| Crystal | Case | Method | Remark | Reactive adsorption energy from the gas (negative if exothermic) [eV] |
|---|---|---|---|---|
| XeF₂ on the 2×1 Ge(100) surface, each dimer half OH- and half H-terminated, with the OH ends all on one side of the row | coverage 0.78 per nm², reacted: split into Xe (unbound) and 2 × F (on Ge), 2 Xe-F bonds opened | HSE06-D3//r2SCAN+rVV10 | not checked against measurements; other products may be lower | -5.51 |
| AlEt3 adsorbed on bare monoclinic HfO2(001) | coverage 0.95 per nm², reacted: split into AlC4H10 (on Hf and O) and C2H5 (on Hf), 1 Al-C bond opened | RPBE-D3//r2SCAN+rVV10 | not checked against measurements; counts from the monomer, though the vapour can be largely dimers; the surface is metastable, as it has a lower form; other products may be lower | -2.81 |
| SiMe3(NMe2) adsorbed on bare WC(0001), ending in W | coverage 1.14 per nm², reacted: split into SiC4H12N (on W), CH2 (on W) and H (on W), 1 Si-C and 1 C-H bonds opened | rev-vdW-DF2 | the same calculation in r2SCAN+rVV10 missed its lab check; other products may be lower | -3.42 |
| Hf(NEtMe)4 adsorbed on hydroxylated bixbyite In2O3(111), with 3.4 bridging OH per nm² | coverage 0.56 per nm², reacted: HfC12H33N4 (with H from the surface, on O) | rev-vdW-DF2//r2SCAN+rVV10 | not checked against measurements; other products may be lower | -1.74 |
| NF3 adsorbed on bare hexagonal La2O3(0001) | coverage 0.83 per nm², reacted: split into NO (with O from the surface, on La and O) and 3 × F (on La), 3 F-N bonds opened | RPBE-D3//r2SCAN+rVV10 | not checked against measurements; other products may be lower | -6.02 |
| OH adsorbed on GaAs(110), with one OH on each top Ga and one H on each top As | coverage 0.74 per nm², reacted: OH2 (with H from the surface, unbound) | rev-vdW-DF2//r2SCAN+rVV10 | not checked against measurements; the surface is metastable, as it has a lower form; other products may be lower | -2.94 |